Calculated properties

r²SCAN+rVV10//rev-vdW-DF2 run on the reaction HI* → H* + I* on Al/Ir-terminated IrAl(110) (remark: not checked against measurements) finished: reaction energy for separately adsorbed reactants and products = -1.97 eV